DFT results

Compound	Symmetry	Case	Method	Remark	Result
NaSnS2	R-3m	r2SCAN structure	r2SCAN + SOC + Boltzmann transport with a constant relaxation time	the same calculation in r2SCAN missed its lab check on Hall coefficients for a constant mean free path; the lattice has imaginary phonons at 295 K in one or more functionals; a component's sign depends on the scattering that is assumed; so anisotropic that a polycrystal's value can lie far from the mean	low-field Hall coefficient R$_0$ for H ∥ a at T = 295 K -3.30 ×10⁻¹⁰ m³/C; ordinary Hall resistivity per unit field ρ$_H$/B at 295 K for weak B along c (negative for electron-like conduction) -6.47 ×10⁻¹⁰ m³/C; directional mean of the ordinary Hall coefficient for ω$_{cτ}$ ≪ 1 at 295 K (R$_H$ < 0 for electrons) -4.36 ×10⁻¹⁰ m³/C
Ga on W's site in free-standing monolayer 2H-WSe2	-	-	dielectric-dependent range-separated hybrid r2SCAN	such values missed their lab check	(-/2-) thermodynamic transition level above the valence band edge 2.26 eV; (-/2-) thermodynamic transition level below the conduction band edge 0.32 eV; position of the -1/-2 defect transition level relative to E$_{vac}$ -3.51 eV
In(OH)$_3$(H$_2$O)$_3$(aq) = In(OH)$_4$⁻ + 2 H$_2$O + H⁺	-	-	ωB97M-V/SMD//B3LYP-D4 with no outer waters and a literature proton hydration energy	this method missed its lab check; the method's mean absolute error on like measurements is 4.1 log units	pK_a at 25 °C 6.0; ΔG° of reaction at 25 °C 34.4 kJ mol⁻¹
the gas-phase dissociation ZrClI⁻ → ZrI + Cl⁻	-	-	ωB97M-V//ωB97X-D3(BJ)	not checked against measurements; a ground state's spin is unsure	energy of dissociation at 0 K 3.40 eV